compound	symmetry	case	method	remark	result
SiGe$_{2}$C	P3m1, no. 156	-	HSE	doubtful: it includes the strain energy of another functional's geometry	ΔE$_{f}$ 1.06 eV per atom
C$_{10}$H$_{12}$Sb$_{2}$O$_{4}$	P$\bar{1}$, no. 2	-	HISS+SOC	doubtful	direction-averaged hole mass m$_{h}$ (harmonic mean) 3.013 m_0
Mg$_{2}$RbCsSbP	P$\bar{3}$m1, no. 164	-	PET-OMat-S (machine-learned potential)	-	single-crystal elastic constant C44 9.88 GPa; ν$_{VRH}$ 0.235; longitudinal acoustic velocity (polycrystalline average) 3.576 km/s; polycrystalline transverse sound velocity 2.106 km/s; elastic-constant Debye temperature T$_{D}$ 209.8 K
CuAgF$_{6}$	P312, no. 149	+2.4% shear strain between [1-100] and [0001]	r²SCAN	-	strain energy 0.961 meV per atom; shear component of the stress tensor 1.086 GPa
Mo3ReS8	P-6m2	-	r2SCAN+D3(BJ)	-	calculated band gap 0.00 eV
PdAuPt$_{4}$Co$_{2}$	P4mm, no. 99	-	r²SCAN	-	net magnetization 0.70 μB/atom
TiGaInScO$_{6}$	R3, no. 146	-	r²SCAN	-	mass density 5.526 g/cm^3; average distance from each atom to its closest neighbor 1.999 angstrom; lattice parameter a 5.243 angstrom; lattice constant c 14.14 angstrom; mean distance between the titanium site and the 6 closest atoms 2.053 angstrom
Ti2Co4GaAl	P4/mmm	P4/mmm order with 67% unlike pairs	r²SCAN	-	lattice parameter a 4.089 angstrom; lattice constant c 5.874 angstrom; mass density 7.239 g/cm^3; average distance from each atom to its closest neighbor 2.514 angstrom
AlGaY$_{4}$N$_{6}$	C2/m, no. 12	-	HSE	-	calculated minimum direct band gap 2.538 eV
MgCdCoAs2O8	P1	+1.6% biaxial strain in the (001) plane, other dimensions held	r²SCAN	doubtful	direction-averaged hole mass m$_{h}$ (harmonic mean) 5.560 m_0
Al$_{4}$SnRhSc	P4/mmm, no. 123	-	HSE	-	density of electronic states g(E) within roughly 0.2 eV on either side of the Fermi level 0.251 states/eV per atom
Rh$_{5}$VNb$_{4}$	P4/mmm, no. 123	-	DFT-LDA	-	density of electronic states g(E) within roughly 0.2 eV on either side of the Fermi level 0.904 states/eV per atom
Sc2V3Rh	R-3m	-	GGA-PBEsol	-	V/N 15.9 Å^3/atom
MgSr$_{4}$S$_{5}$	I4/mmm, no. 139	-	GGA-PBEsol	-	average electron effective mass 0.43 m_0
NiAg4Cu3	C2/m	-	SevenNet-0 (machine-learned potential)	without LO-TO splitting	ω$_{max}$(Γ) 227 cm^-1
Cd$_{3}$Sn$_{2}$Se$_{4}$Te	Imm2, no. 44	-	r²SCAN	-	direction-averaged hole mass m$_{h}$ (harmonic mean) 0.691 m_0
PbPd$_{2}$	P6$_{3}$/mmc, no. 194	+2% biaxial strain in the (0001) plane, other dimensions held	r²SCAN	-	strain energy 13.11 meV per atom; average in-plane stress (σ$_{xx}$ + σ$_{yy}$)/2 (tensile > 0) 5.407 GPa
Sn$_{2}$IrRhBa	I$\bar{4}$m2, no. 119	-1.2% biaxial strain in the (100) plane	SCAN	-	density of electronic states g(E) within roughly 0.2 eV on either side of the Fermi level 0.363 states/eV per atom
CH4N2O	P21212	-	rVV10	-	lattice parameter a 4.122 angstrom; unit-cell parameter b 6.898 angstrom; lattice constant c 4.718 angstrom; mass density 1.487 g/cm^3; average distance from each atom to its closest neighbor 1.084 angstrom; shortest O–neighbor distance in the first coordination shell 1.273 angstrom
Al$_{2}$Cu$_{2}$Pd$_{2}$TiZr	P$\bar{4}$m2, no. 115	-	r²SCAN	-	density of electronic states g(E) within roughly 0.2 eV on either side of the Fermi level 0.436 states/eV per atom
Hf$_{2}$Sc$_{3}$N$_{4}$	R$\bar{3}$m, no. 166	-	N12	-	V/N 12.5 Å^3/atom
Cd$_{5}$S$_{2}$Se$_{2}$Te	P1, no. 1	Cm order with 58% unlike pairs	HSEsol	-	calculated band gap 0.00 eV
GaAl$_{2}$CuMo$_{2}$	I4/mmm, no. 139	-	PET-OMat-S (machine-learned potential)	-	V/N 15.1 Å^3/atom
AgEuTeF	P4/nmm, no. 129	+1.5% uniaxial strain along [110]	MACE-MPA-0 (machine-learned potential)	-	V/N 22.8 Å^3/atom
AtIBr$_{2}$	Cmc2$_{1}$, no. 36	at 4 GPa	PET-MAD-S 1.6+D3(BJ) (machine-learned potential)	-	V/N 32.0 Å^3/atom
SnPb$_{4}$Se$_{2}$Te$_{3}$	R3m, no. 160	-	r²SCAN	doubtful	average electron effective mass 0.15 m_0
Cd$_{5}$Se$_{4}$Te	R3m, no. 160	-	PET-MAD-S 1.6 (machine-learned potential)	-	ΔE$_{f}$ -0.72 eV per atom
Ga$_{2}$ZnCu$_{2}$S$_{5}$	Cm, no. 8	+2.4% biaxial strain in the (010) plane	r²SCAN	-	maximum first-shell Ga–neighbour separation r$_{max}$ 2.354 angstrom; strain perpendicular to the (010) plane -1.621 %
Rh$_{2}$NbMg	Fm$\bar{3}$m, no. 225	-	PET-OMat-S (machine-learned potential)	-	bulk modulus B 175 GPa
Ga4N3F3	Cm	-	WC	-	calculated band gap 0.54 eV
FeCuCaGe$_{2}$	I$\bar{4}$m2, no. 119	+1.2% biaxial strain in the (001) plane	SevenNet-l3i5 (machine-learned potential)	not the ground state	V/N 17.6 Å^3/atom
NiRhF6	P-31c	-	MACE-MPA-0 (machine-learned potential)	-	V/N 12.3 Å^3/atom